Within PBEsol+SOC, LaCoPoO6 (space group P312) is found to have an average electron effective mass of 1.32 m_e. Within PET-MAD-S 1.6 (machine-learned potential), trigonal CsKCd2Sb2 (cesium potassium cadmium antimonide) (space group P-3m1) is found to have a lowest Γ-point phonon frequency excluding acoustic modes (imaginary reported as negative) of 35.64 1/cm. rhombohedral LaTlSeTe (space group R3m) was studied in HSE12s+SOC, where its theoretical direct band gap equals 2.255 eV and its harmonic mean of the directional hole effective masses equals 0.261 m_e. Substitutional tungsten on the hafnium site (site 3 of 4) in monoclinic Hf4TaNb3N8 (hafnium tantalum niobium nitride) (space group Pm) (1 in 8) was studied in r2SCAN+rVV10+SOC (remark: doubtful: it includes the strain energy of another functional's geometry), where its substitution energy equals 3.3 eV. Within MACE-MPA-0+D3(BJ) (machine-learned potential), orthorhombic Ca2PtO4 (calcium platinum oxide) (space group Pbam) is found to have an incompressibility of 127 GPa. A (110)-oriented surface of tetragonal Mg4In3Ga intermetallic (space group P4/mmm) (9.1 Å film) was studied in LDA, where its electronic density of states near the Fermi level (within about 0.2 eV) equals 0.456 states/eV per atom. Within RPA@PBEsol, tetragonal Ta3VCr2Co2 intermetallic (space group I4mm) (remark: doubtful: it includes the strain energy of another functional's geometry) is found to have a ΔHf of -0.1 eV per atom. Within SCAN+rVV10, monoclinic Bi2In2Te3S3 (space group Pm) is found to have a mixing energy relative to BiInS3 and BiInTe3 in the R3m structure of 39.19 meV/atom. The (100) surface of Mn5Fe2 (space group C2/c) (10.7 Å film) was studied in PBEsol (remark: doubtful), where its net spin moment equals 0.2 Bohr magnetons per atom. Within optB88-vdW, the orthorhombic MgY3Ir2RhZn2 (010) surface (space group Amm2) (18.5 Å film) (remark: doubtful: it includes the strain energy of another functional's geometry) is found to have a surface energy per unit area of 1.6 J/m^2. A (010)-oriented surface of monoclinic Sr2Ni2Sn2N (strontium nickel tin nitride) (space group C2/m) (8.3 Å film) was studied in HSE06 (remark: doubtful: it includes the strain energy of another functional's geometry), where its surface energy per unit area equals 1.0 J/m^2. Within BEEF-vdW, the (101) surface of AcZnAsO (space group P4/nmm) (3.8 Å film) (remark: doubtful: it includes the strain energy of another functional's geometry) is found to have a surface energy per unit area of 0.7 J/m^2. Within optPBE-vdW, substitutional chromium on the vanadium site in orthorhombic Rb2VAs2 (rubidium vanadium arsenide) (space group Ibam) (1 in 6) is found to have a theoretical largest Eg near the Fermi energy of 0.231 eV and a theoretical energy of the lowest unoccupied state relative to the highest occupied state of 0.231 eV. Substitutional gold on the zinc site in tetragonal MgAgZn2Se4 (magnesium silver zinc selenide) (space group I-42m) (1 in 8) was studied in optB88-vdW, where its electronic density of states near the Fermi level (within about 0.4 eV) equals 0.524 states/eV per atom. Co substituting for Mg in MgY2N (space group P63/mmc) (1 in 8) was studied in PET-OMat-S (machine-learned potential), where its substitution energy equals 1.6 eV. Within r2SCAN, orthorhombic Fe6Ga4Si3Ge5 (space group Amm2) is found to have a mean bond length at the Ge site for 7-fold coordination of 2.503 angstrom. Y4Zn4AlPb (space group P4/m) was studied in r2SCAN+SOC (remark: doubtful: it includes the strain energy of another functional's geometry), where its ΔHf equals -0.5 eV per atom. Within r2SCAN, a (100) film of V6Mo (about 9 Å thick ({332} on the underlying cubic axes), with Ti for the outermost V) is found to have a theoretical band-gap energy of 0.0 eV. Within r2SCAN, Cd6S4TeSe (space group C2) (remark: doubtful: the cell and its end members may not have kept one structure) is found to have a mixing energy relative to Cd3S2Se and Cd3S2Te in the C2/c structure of 3.682 meV/atom. Within LDA, a neutral Ga vacancy (site 2 of 2) in ZnGa3Al12 (space group P4/mmm) (32-atom cell) is found to have an electronic density of states near the Fermi level (within about 0.4 eV) of 0.401 states/eV per atom. Within PET-MAD-S 1.6 (machine-learned potential), substitutional silicon on the indium site in trigonal InAl5N5As (space group P3m1) (1 in 4) is found to have a substitution energy of -2.3 eV. cubic LiTaCoGa intermetallic (space group F-43m) was studied in HSE12, where its theoretical largest Eg near the Fermi energy equals 1.794 eV and its theoretical energy of the lowest unoccupied state relative to the highest occupied state equals 1.794 eV. Within PBEsol, neutral interstitial hydrogen in hexagonal WMo2Se2Te4 (space group P-6m2) (36-atom cell) (remark: doubtful) is found to have a net magnetic moment of the simulation cell (spin only) of 0.000 Bohr magnetons and a maximum local spin moment of 0.000 Bohr magnetons. Within HSE06, LaAuO (space group P4/nmm) is found to have a ΔHf of -2.3 eV per atom. Within HISS, a (001)-oriented surface of tetragonal ScFe4Si2 (scandium iron silicide) (space group P4_2/mnm) (5.6 Å film) (remark: doubtful) is found to have a WF of 4.4 eV. A neutral S-on-Mo antisite in a sheet of WMoS4 (24-atom cell) was studied in HSEsol, where its E_vac − E_VBM equals 5.6 eV. Within DD-r2SCANH, Ge substituting for Si (site 2 of 2) in ZrTiPt2Si2 (space group P-4m2) (1 in 8) is found to have a theoretical largest Eg near the Fermi energy of 1.561 eV and a theoretical energy of the lowest unoccupied state relative to the highest occupied state of 1.561 eV. YCo2Ir3 (space group Cmmm) was studied in MACE-MPA-0 (machine-learned potential) (remark: doubtful: the cell and its end members may not have kept one structure), where its mixing energy relative to YCo5 and YIr5 in the P6/mmm structure equals -52.95 meV/atom. The (101) surface of VSn2 (space group I4/mcm) (10.3 Å film) was studied in PBEsol, where its electronic density of states near the Fermi level (within about 0.2 eV) equals 0.783 states/eV per atom. Within HSE06, substitutional strontium on the scandium site in monoclinic La2ScAlO6 (lanthanum scandium aluminum oxide) (space group P2_1/c) (1 in 4) is found to have a theoretical largest Eg near the Fermi energy of 5.692 eV, a theoretical energy of the lowest unoccupied state relative to the highest occupied state of 0.000 eV, a net magnetic moment of the simulation cell (spin only) of 1 Bohr magnetons and a maximum local spin moment of 0.147 Bohr magnetons. The (10-10) surface of Mg3Y3Pt2Al (space group P-62m) (6.4 Å film) was studied in r2SCAN+SOC, where its WF equals 3.0 eV. Within HSE12s, Ta5Nb2C7 (space group R-3m) is found to have an electronic density of states near the Fermi level (within about 0.4 eV) of 0.277 states/eV per atom.